DFT results

formula, case, functional, remark, quadrupole coupling C_Q of ¹⁷O [MHz]
a-InGaZnO4, "O atom (bonded to 2 In and 2 Zn; 3.48 Å from the defect) at an O vacancy (charge +2; the missing O was bonded to 2 In, 1 Ga and 1 Zn; nearest metals In at 2.3 Å, In at 2.3 Å, Zn at 2.5 Å, Ga at 2.9 Å and Ga at 3.2 Å)", HSE06 on r2SCAN geometries, "such values missed their lab check; a learned potential made the glass; the sign means little, as η is near 1", 1.77